First-principles data

With LAK, we obtain for Ta3WGe4Si4 [No. 8] (remark: doubtful: it includes the strain energy of another functional's geometry) a ΔH_mix relative to WGeSi (Cm) and TaGeSi (Cm) of -9.067 meV per atom.